Calculated properties

Formula	Space group	System	Theory	Remark	Result	expt.
Ba3InRu2O9(10-11)	P63/mmc, #194	-	DFT (r2SCAN)	may be polar	surface energy per unit area 0.98 J m-2	-
skutterudite Sn3Ir2Te3(10-11)	-	another cut	DFT (r2SCAN)	may be polar	surface energy per unit area 0.84 J m-2	-
Sc2ZrN3	Immm, #71	-	DFT (r2SCAN)	-	shear modulus μ 176 GPa; modulus of elasticity in tension 421 GPa	-
Sc2SBr2	R-3m	-	r2SCAN, with a whole hole	-	cross-section σ at the first sulfur K-edge NEXAFS peak with a full 1s hole 0.124 Mb; position of the lowest-energy peak in the sulfur K-edge X-ray absorption spectrum calculated with a full 1s core hole 2472.86 eV; energy of the first inflection in the sulfur K-edge XANES in the full core-hole (FCH) approximation 2472.2 eV; S K-edge XAS energy at maximum intensity, E_max (FCH) 2478.9 eV	-
NbCuSi	P4/nmm, #129	-	DFT (r2SCAN)	-	crystallographic density Dx 7.34 g/cm^3; energy above the convex hull of competing phases -32 meV/atom; cohesive energy 5.52 eV per atom; D(EF) 0.15 per eV per atom	-
TlTeF5	Pnma, #62	-	r2SCAN+rVV10	-	dimensionless Fröhlich parameter α (electrons) 7.18; Fröhlich hole–LO-phonon coupling constant α 9.95; ⟨ħω_LO⟩ 29 meV; static dielectric constant ε0 in the Fröhlich polaron model 10.0	-
La2Si3O9	P-1, #2	-	r2SCAN0	-	E_form -3.33 eV per atom	-
UO2F2	R-3m	(0001) surface	r2SCAN+rVV10	-	ionization energy 9.14 eV	-
Ni2O3	R-3c, #167	-	DFT (r2SCAN)	-	E_form -1.07 eV per atom	Ni2O3 (phase not stated): formation enthalpy = -489.5 kJ/mol
Al2Se5	C2/m, #12	-	r2SCAN with independent particles and HSE06's gap, at 589 nm	-	refractive-index anisotropy Δn at 589 nm (when below the direct energy gap) 1.709; refractive index n at 589 nm (below the direct band gap) 3.49	-
Tb4Bi3	I-43d	-	r2SCAN+rVV10	-	E_form -0.96 eV per atom	-
BaGaAlO4	C2, #5	-	DFT (r2SCAN)	-	optical dielectric constant calculated with r2SCAN 3.03	-